| formula | system | theory | remark | parent bulk phase energy with the monoclinic (P21/c) bulk set to zero [meV per cation] |
|---|---|---|---|---|
| unsupported (111) nanosheet comprising 5 cationic layers of orthorhombic Pca21-HfO₂ | c-axis polarization, 1 HF added to each side of the slab, in-plane cell area 45 Å² | LDA on r2SCAN+rVV10 geometries | not checked against measurements | 48.6 |